monoclinic C4H2N5O6Rb (Pc) by r2SCAN+rVV10 → conduction-band density-of-states effective mass 31 m_e, conduction-band effective DOS at 300 K 4.4e+21 cm⁻³, energy separation to the next conduction band 0.00 eV, hole eff. mass 14 m_e, hole DOS effective mass 9.4 m_e, Nv at 300 K 7.2e+20 cm⁻³
orthorhombic C8H6N2O4 (C2221) by r2SCAN+rVV10 → conduction-band density-of-states effective mass 14 m_e, conduction-band effective DOS at 300 K 1.3e+21 cm⁻³, energy separation to the next conduction band 0.00 eV, hole eff. mass 2.9 m_e, hole DOS effective mass 3.4 m_e, Nv at 300 K 1.6e+20 cm⁻³
Cu2MnZrS4 (I-42m) by r2SCAN meta-GGA → conduction-band density-of-states effective mass 1.7 m_e, conduction-band effective DOS at 300 K 5.6e+19 cm⁻³, spacing of the two lowest conduction bands in the spin channel of the CBM 0.02 eV, hole eff. mass 2.6 m_e, hole DOS effective mass 4.1 m_e, Nv at 300 K 2.1e+20 cm⁻³
orthorhombic TlNpF5 (Immm) by r2SCAN meta-GGA → conduction-band density-of-states effective mass 11 m_e, conduction-band effective DOS at 300 K 9e+20 cm⁻³, spacing of the two lowest conduction bands in the spin channel of the CBM 0.05 eV, hole DOS effective mass 30 m_e, Nv at 300 K 4.1e+21 cm⁻³, ΔE to next VB (same spin) 0.06 eV
trigonal AcBeGeH (P3m1) by r2SCAN meta-GGA → conduction-band density-of-states effective mass 3.7 m_e, conduction-band effective DOS at 300 K 1.8e+20 cm⁻³, energy separation to the next conduction band 1.65 eV, hole eff. mass 0.29 m_e, hole DOS effective mass 0.49 m_e, Nv at 300 K 8.5e+18 cm⁻³
BaLaF5 (C2/c) by r2SCAN meta-GGA → conduction-band density-of-states effective mass 34 m_e, conduction-band effective DOS at 300 K 4.9e+21 cm⁻³, energy separation to the next conduction band 0.00 eV, hole eff. mass 5.2 m_e, hole DOS effective mass 5.3 m_e, Nv at 300 K 3e+20 cm⁻³
orthorhombic KBa2PaO5 (Immm) by r2SCAN meta-GGA → conduction-band density-of-states effective mass 2.4 m_e, conduction-band effective DOS at 300 K 9.1e+19 cm⁻³, energy separation to the next conduction band 0.33 eV, hole eff. mass 1.7 m_e, hole DOS effective mass 1.8 m_e, Nv at 300 K 5.9e+19 cm⁻³
Na2GeP2 (Ibam) by r2SCAN meta-GGA → conduction-band density-of-states effective mass 1.1 m_e, conduction-band effective DOS at 300 K 2.8e+19 cm⁻³, energy separation to the next conduction band 1.28 eV, hole eff. mass 1.5 m_e, hole DOS effective mass 2.8 m_e, Nv at 300 K 1.2e+20 cm⁻³
anti-Ruddlesden–Popper Ba4As2O by r2SCAN+rVV10 → conduction-band density-of-states effective mass 0.33 m_e, conduction-band effective DOS at 300 K 4.7e+18 cm⁻³, energy separation to the next conduction band 0.51 eV, hole eff. mass 0.45 m_e, hole DOS effective mass 0.99 m_e, Nv at 300 K 2.5e+19 cm⁻³
triclinic C20H8F6O6 (P-1) by r2SCAN+rVV10 → conduction-band density-of-states effective mass 9.7 m_e, conduction-band effective DOS at 300 K 7.6e+20 cm⁻³, energy separation to the next conduction band 0.46 eV, hole eff. mass 2.2 m_e, hole DOS effective mass 2.7 m_e, Nv at 300 K 1.1e+20 cm⁻³
monoclinic ErNbO4 (C2/c) by r2SCAN meta-GGA → conduction-band density-of-states effective mass 3.6 m_e, conduction-band effective DOS at 300 K 1.7e+20 cm⁻³, energy separation to the next conduction band 0.00 eV, hole eff. mass 2.3 m_e, hole DOS effective mass 2.9 m_e, Nv at 300 K 1.2e+20 cm⁻³
monoclinic Li5PuO5 (C2/m) by r2SCAN meta-GGA → conduction-band density-of-states effective mass 23 m_e, conduction-band effective DOS at 300 K 2.8e+21 cm⁻³, spacing of the two lowest conduction bands in the spin channel of the CBM 0.51 eV, hole eff. mass 18 m_e, hole DOS effective mass 11 m_e, Nv at 300 K 8.7e+20 cm⁻³
orthorhombic MnVO4 (Imma) by r2SCAN+U → conduction-band density-of-states effective mass 3.9 m_e, conduction-band effective DOS at 300 K 1.9e+20 cm⁻³, spacing of the two lowest conduction bands in the spin channel of the CBM 0.19 eV, hole eff. mass 4.8 m_e, hole DOS effective mass 9.8 m_e, Nv at 300 K 7.7e+20 cm⁻³
cubic TlHg2UCl6 (Fm-3m) by r2SCAN+U → conduction-band density-of-states effective mass 18 m_e, conduction-band effective DOS at 300 K 2e+21 cm⁻³, spacing of the two lowest conduction bands in the spin channel of the CBM 0.00 eV, hole eff. mass 5.7 m_e, hole DOS effective mass 15 m_e, Nv at 300 K 1.4e+21 cm⁻³
rhombohedral RaAl2O(BO3)2 (R32) by r2SCAN meta-GGA → conduction-band density-of-states effective mass 0.51 m_e, conduction-band effective DOS at 300 K 9.1e+18 cm⁻³, energy separation to the next conduction band 1.59 eV, hole eff. mass 2.3 m_e, hole DOS effective mass 3.7 m_e, Nv at 300 K 1.8e+20 cm⁻³
Hf2ZrNi4Bi4 (I-42m) by r2SCAN meta-GGA → conduction-band density-of-states effective mass 1.2 m_e, conduction-band effective DOS at 300 K 3.5e+19 cm⁻³, energy separation to the next conduction band 0.01 eV, hole eff. mass 0.64 m_e, hole DOS effective mass 1.9 m_e, Nv at 300 K 6.4e+19 cm⁻³